First-principles data

Na4CuO3 (Cc) / Boltzmann equation in r²SCAN+U (remark: without scattering by spins) / r2SCAN+U Boltzmann-transport phonon thermal conductivity anisotropy factor (highest/lowest direction) at T = 300 K 1.22 / smallest principal value of the lattice thermal conductivity tensor at 300 K from the Boltzmann transport equation with r²SCAN+U 1.03 W/m-K / mean phonon thermal conductivity κ_ph at 300 K calculated using r2SCAN with a Hubbard U correction 1.14 W/m-K